Computed values

At the DFT-HSE06 level, Hf_{Ta} in SrTa2O6 (space group #123) (1 in 8) (remark: doubtful: it includes the strain energy of another functional's geometry) shows a substitution energy of 1.4 eV.
According to DFT-r2SCAN, Ag_{Au} (3-fold site) in Sr3Au4Al2 (space group #12) (1 in 12) has a substitution energy of 1.1 eV.
According to r2SCAN+SOC, Zn_{Ga} (site 4 of 5) in InGa5P4As2 (space group #8) (1 in 15) (remark: doubtful: it includes the strain energy of another functional's geometry) has a substitution energy of 0.9 eV.
According to OFR2, W_{Nb} in YNb2Al4 (space group #139) (1 in 8) (remark: doubtful: it includes the strain energy of another functional's geometry) has a substitution energy of 0.4 eV.
According to DFT-PBEsol, Ca substituting for Mo in MoP (space group P3m1) (1 in 18) has a substitution energy of 1.7 eV.
At the DFT-PBEsol level, Fe_{Co} in full-Heusler MnCo2Al (1 in 16) (remark: doubtful) shows a substitution energy of 0.4 eV.
At the DFT-PBEsol level, F_{O} (site 3 of 4) in orthorhombic Ca3Mn2O7 (space group #36) (1 in 28) (remark: not the ground state) shows a substitution energy of -1.0 eV.
At the DFT-PBEsol level, In_{Cd} in CdZn3S2Se2 (space group #8) (1 in 4) shows a substitution energy of 1.2 eV.
At the MACE-MPA-0 (machine-learned potential) level, Au substituting for Pb in β-PbO2 (space group P42/mnm) (1 in 8) shows a substitution energy of 3.4 eV.
At the r2SCAN+SOC level, Sn substituting for In in Mg3Au2In (space group Pmc21) (1 in 4) (remark: doubtful: it includes the strain energy of another functional's geometry) shows a substitution energy of 0.3 eV.
At the DFT (LDA) level, Br_{O} in cubic Sc2O3 (space group #206) (1 in 24) (remark: doubtful: it includes the strain energy of another functional's geometry) shows a substitution energy of 6.6 eV.
At the MACE-MPA-0 (machine-learned potential) level, Fe_{Co} (next to 5 Si and 3 V) in VCo2Si3 (space group #160) (1 in 8) shows a substitution energy of 0.1 eV.
According to vdW-DF-cx, Se substituting for P (next to 6 Ti) in HfTi3As2P2 (space group P3m1) (1 in 8) (remark: doubtful: it includes the strain energy of another functional's geometry) has a substitution energy of 0.5 eV.
According to r2SCAN-L, B_{Ge} in ZrNiGe half-Heusler (1 in 8) (remark: doubtful: it includes the strain energy of another functional's geometry) has a substitution energy of 2.9 eV.
According to DFT-PBEsol, Ga_{Sn} in SnGe5 (space group #11) (1 in 8) has a substitution energy of -0.1 eV.
According to DFT (LDA), Bi_{Sb} in Ti6CSb (space group #148) (1 in 4) (remark: doubtful: it includes the strain energy of another functional's geometry) has a substitution energy of 1.0 eV.
According to r2SCAN+rVV10, Pt_{Au} in MnPd9Au2 (space group #123) (1 in 8) (remark: doubtful: it includes the strain energy of another functional's geometry) has a substitution energy of 0.3 eV.
At the r2SCAN+D3(BJ)-ATM level, K_{Lu} in scheelite-type LuVO4 (space group #88) (1 in 8) shows a substitution energy of 10.3 eV.
At the r2SCAN+rVV10 level, Sc_{Ta} in L12 TaIr3 (1 in 8) (remark: doubtful) shows a substitution energy of -0.2 eV.
According to DFT-PBEsol, Zn_{W} in WAs2 (space group #12) (1 in 12) has a substitution energy of 1.2 eV.
At the r2SCAN+SOC level, Nb_{Ti} in TiNi2Cu (space group #59) (1 in 8) (remark: doubtful: it includes the strain energy of another functional's geometry) shows a substitution energy of 0.6 eV.
At the DFT-PBEsol level, Ti_{Au} in A15 V3Au (1 in 8) shows a substitution energy of -0.1 eV.
At the PET-OMat-S (machine-learned potential) level, Ga_{Ge} in Zr4Ni7Ge6 (space group #229) (1 in 12) shows a substitution energy of 0.1 eV.
At the DFT-PBEsol level, Li_{Zn} in TiCu4ZnAl2 (space group #123) (1 in 4) shows a substitution energy of -0.2 eV.
According to DFT-PBEsol, vanadium substituting for tin in SnPtO4 (space group #10) (1 in 4) has a substitution energy of -2.0 eV.
According to DFT-HSE06, Pb_{Sb} (site 2 of 3) in Ge2BiSb3Te8 (space group #8) (1 in 9) (remark: doubtful: it includes the strain energy of another functional's geometry) has a substitution energy of -0.5 eV.
According to SG4, Bi_{As} (site 1 of 2) in Ca8As5Se (space group #82) (1 in 10) has a substitution energy of 0.8 eV.
According to DFT-PBEsol, Cd_{Pt} in A15 V3Pt (1 in 8) has a substitution energy of 2.9 eV.
According to TM, Bi substituting for Te (site 1 of 2) in Cd3Hg3S4Te2 (space group P3m1) (1 in 6) (remark: doubtful: it includes the strain energy of another functional's geometry) has a substitution energy of 1.2 eV.
According to MACE-MPA-0 (machine-learned potential), Pt_{Co} (site 3 of 4) in Ta2Nb2RuCo7 (space group #12) (1 in 21) has a substitution energy of -0.5 eV.
According to DFT-r2SCAN, Ti_{Sc} in ScSnTe (space group #129) (1 in 8) has a substitution energy of 1.3 eV.
According to r2SCAN+rVV10, Y_{La} in Cs3LaI6 (space group #84) (1 in 4) has a substitution energy of 0.3 eV.